First-principles data

With RPBE on r2SCAN geometries, we obtain for vacancy-mediated migration of Pd in hexagonal V2AlC (space group P6_3/mmc) (on Al's site, paired with a vacancy of Al) (remark: not checked against measurements) a vacancy–solute binding energy, positive for attraction of -0.10 eV.